Computed values

cubic SrTiO<sub>3</sub> in Pm-3m, ε_[001] = +0.5%, uniaxial by PBE => lowest optical-branch frequency at the BZ center (negative for an imaginary mode) -157.0 cm⁻¹, average electronic part of the relative permittivity 6.342; vs experimental value: unstrained SrTiO3 (Pm-3m): electronic permittivity = 6.1 (from refractive index squared)
2H-CuInO<sub>2</sub> in P6<sub>3</sub>/mmc, biaxial ε<sub>∥</sub> = +2.4%, (0001) plane by r2SCAN+D3(BJ) => lowest optical-branch frequency at the BZ center (negative for an imaginary mode) 34.44 cm⁻¹
AlSbP2I2 in P2/m by PET-MAD-S 1.6 (machine-learned potential) (remark: doubtful: it relaxed to a cell whose proportions differ from the given one's by over 8%) => lowest optical-branch frequency at the BZ center (negative for an imaginary mode) -33.72 cm⁻¹
sulvanite-type Cu<sub>3</sub>NbS<sub>4</sub>, ε_[001] = +2%, uniaxial by r2SCAN => lowest optical-branch frequency at the BZ center (negative for an imaginary mode) 73.31 cm⁻¹